- amorphous SiO2 surface bearing 4.1 OH groups per nm², Hf(NO3)4 adsorbed on a full inhibitor layer of (dimethylamino)trimethylsilane (bound by SiMe3(NMe2) + H* → SiC3H9* + C2H7N; 2.8 per nm²), less one molecule per cell,, slab cell with a surface area of 1.45 nm²: transition-state theory on r2SCAN+rVV10 (remark: not checked against measurements; one patch of a glass that a learned potential made; the slab has a lower form; with estimated vibrations) Arrhenius activation energy Ea,des for desorption of the intact molecule, T = 250 °C 1.01 eV, log10 A (s⁻¹), molecular desorption, 250 °C 20.1, log10 of the molecular desorption rate constant in s⁻¹ at 150 °C 8.1, log10 of the molecular desorption rate constant in s⁻¹ at 250 °C 10.4, log10 of the molecular desorption rate constant in s⁻¹ at 350 °C 12.0